Computed values

Compound; Space group; Case; Method; Remark; Result
adsorbate-free Si(100) with buckled Si-Si dimers in a p(2×2) arrangement; -; S atom (bonded to O and 2 Cl) of intact adsorbed SOCl2, adsorbed at a surface density of 0.85 × 10¹⁴ per cm²; r2SCAN+rVV10; "at best metastable, as a reacted form is lower; a bond of the surface opens"; "S-O bond distance 1.62 Å; d_min(S–Cl) 2.41 Å; longest S-Cl bond distance 2.46 Å; z coordinate relative to the highest non-hydrogen atom of the slab without adsorbate 1.5 Å"
monoclinic HfO2; P21/c; Zr on Hf's site next to interstitial N, charge +3, C1 symmetry; HSE06 at r2SCAN's lattice; the structure may be metastable in r2SCAN; mean bond length d_N–O from the defect N to its 3 nearest O atoms (96-atom host supercell, 1×1×1 k-mesh) 1.400 Å
zircon-type HfSiO₄; -; hydrogen interstitial defect, charge -1, atom: Hf with 8 O at 2.11 to 2.28 Å, 4.1 Å from the defect; r2SCAN ΔSCF; "such values missed their lab check, which had only other elements; the frozen core may make Hf's shifts 10 to 20% too large"; "Hf 4f core-level binding energy shift from the defect-free crystal -0.55 eV; initial-state component of the hafnium 4f XPS chemical shift, referenced to the defect-free host -0.53 eV; screening contribution to the Hf 4f binding-energy shift with respect to the pristine crystal -0.02 eV"
perovskite-type BaSnO₃; -; film with +2% biaxial strain in the (111) plane, R-3c symmetry, pseudocubic frame with a ≤ b ≤ c, single-domain state at constant strain and 0 K; PBEsol; "not checked against measurements; functionals give different space groups; the gap is narrow, which makes responses unsure"; "⟨ε_s⟩ 22.7; total (electronic + ionic) out-of-plane dielectric constant 22.1; static κ along the a axis 22.6; static ε_r along b 22.6; zero-frequency relative permittivity for E ∥ c 22.7"
solution-phase reaction HF + [Sn(OH)₆]²⁻ → H₂O + [SnF(OH)₅]²⁻ (solvent: water); -; -; LC-ωPBE-D3(BJ)/SMD//B3LYP-D4 with no outer waters; not checked against measurements, and ωB97M-V/SMD's mean absolute error on binding constants is 8.1 log units; log K at 25 °C 11.7
a rearranged form of hydroxylated hexagonal La2O3(0001), with OH, after adsorbing 1.7 HF per nm²; -; 1.20 nm² cell; r2SCAN+rVV10; "a rebuilt layer, which a real surface needn't reach; from a provisional projection"; "initial-state average ICOHP of the back bonds to O left unbroken, for surface La that gains 1 added F neighbours -3.35 eV; final-state average ICOHP of the unbroken back bonds to O of surface La atoms having 1 added F neighbours -3.15 eV"
polar orthorhombic (Pca21) HfO₂ with Ce on 6.25% of the cation sites; -; film orientation (001), 0% biaxial strain, single quasi-random Hf₃₀Ce₂O₆₄ supercell, lowest unconstrained path located for switching 32 formula units; r2SCAN+rVV10; -; "V_TS per cation 33.68 Å³; calculated VBM–CBM gap (at the transition state) 2.39 eV"
Si(OEt)4 adsorbed on fluorinated wurtzite ZnO(10-10), with 11.9 F per nm²; -; adsorbed as the whole molecule, 0.50 per square nanometre; RPBE-D3//r2SCAN+rVV10; "not checked against measurements; the surface is metastable, as it has a lower form; a bond of the surface opens"; energy of adsorption, negative when adsorption is favorable -1.33 eV
single K atom on freestanding monolayer h-BN with a tetravacancy (one B and its three nearest neighbours missing); -; adatom at its binding site; r2SCAN+rVV10; -; "Q_B(K) 0.85 e; local magnetic moment on the K atom from Hirshfeld partitioning 0.07 μ_B; M_tot 1 μ_B; d_min(K–B) 2.98 Å"
monoclinic ZrO₂; P2₁/c; palladium incorporated on the zirconium sublattice, charge -2, atom: O with 1 Pd at 1.97 Å and 2 Zr at 2.00 to 2.15 Å, 2.0 Å from the defect; HSE06 ΔSCF on r2SCAN geometries; such values missed their lab check; "ΔE_B(O 1s) relative to the same site in the perfect lattice -0.43 eV; O 1s core-level binding energy shift relative to the average over O sites in the perfect crystal -0.67 eV"
Pca2₁ HfO₂ with Sc on 12.5% and Nb on 12.5% of the cation sites; -; 0 GPa, Hf₂₄Sc₄Nb₄O₆₄ quasirandom supercell, single configuration, single domain, 1-axis on the long axis, 3-axis on the polarization vector as defined from cubic fluorite; PBEsol; not checked against measurements; "elastic stiffness C44 86 GPa; elastic stiffness C55 86 GPa; elastic stiffness C66 126 GPa"
gaseous NiBr; -; name: nickel monobromide; B2GP-PLYP-D3(BJ)//ωB97X-D3(BJ); "not checked against measurements; the double hybrid and the other functionals disagree"; vertical EA 0.53 eV